First-principles data

- RbCuTiN2 in P-4m2: DFT (PBE) (remark: doubtful: it includes the strain energy of another functional's geometry) formation energy -0.5 eV per atom
- Sn$_4$S$_7$Se in Cm, +2% uniaxial strain along [001]: PBE+D3(BJ) volume 23 Å³ per atom
- Mn$_2$Co$_4$GeSb in R$\bar{3}$m: DFT (LDA) formation energy -0.1 eV per atom
- MgAl$_2$CGe in P3m1, +2.4% uniaxial strain along [0001], other dimensions held: DFT (r2SCAN) density of states within about 0.2 eV of the Fermi level 0.144 states/eV per atom, energy relative to the unstrained cell 3.672 meV/atom, uniaxial stress, positive in tension 3.051 GPa
- hafnium zirconium tungsten selenide (HfZrWSe$_6$) in P3m1: rev-vdW-DF2 volume 23 Å³ per atom
- Ru-Ag compound RuAg in P$\bar{6}$m2: DFT (PBEsol) density of states within about 0.2 eV of the Fermi level 1.430 states/eV per atom, spin polarisation near the Fermi level -1.21 %
- hafnium molybdenum nitride (HfMoN$_2$) in Pmm2, on the lattice of WMoN2: DFT (PBEsol) density of states within about 0.2 eV of the Fermi level 0.073 states/eV per atom
- CdZn3O4 in Cm, +0.75% biaxial strain in the (001) plane: DFT (PBE) longest distance from Zn to its first shell of neighbours 2.065 Å, strain normal to the (001) plane -0.852 %
- B2 CoAl: DFT (PBE) density 6.150 g/cm³, mean distance to the nearest neighbour 2.470 Å, lattice constant a 2.852 Å, mean distance from the Al site to its 8 nearest neighbours 2.470 Å [observed: density = 6.14 g/cm³ (B2, from lattice parameters), a = 2.86 Å (CsCl type)]
- gallium selenide (GaSe), 2D slab, -2% biaxial strain in its plane: DFT (PBEsol) electron affinity 3.4 eV
- HfSiO$_4$ in Fmmm, -0.8% uniaxial strain along [010]: DFT (r2SCAN) (remark: doubtful) hole mass (harmonic mean over directions) 1.788 m_e
- WZrS$_2$Te$_2$ in P$\bar{6}$m2: DFT (r2SCAN) density of states within about 0.2 eV of the Fermi level 0.471 states/eV per atom
- yttrium chloride (YCl$_3$), 2D slab: DFT (r2SCAN) calculated smallest direct gap 5.641 eV
- MoWN2 in P-6m2, P-6m2 order with 25% unlike pairs: DFT (r2SCAN) density of states within about 0.4 eV of the Fermi level 0.558 states/eV per atom, energy relative to the P-6m2 order with 8% unlike pairs -15.00 meV/atom
- yttrium aluminum oxide (Y$_3$AlO$_6$) in R3: BLYP mean electron effective mass 0.65 electron masses
- cesium titanium fluoride (Cs$_3$TiF$_7$) in P4/mbm, -2.4% biaxial strain in the (001) plane: DFT (PBE) energy relative to the unstrained cell 2.135 meV/atom, mean in-plane stress, positive in tension -0.677 GPa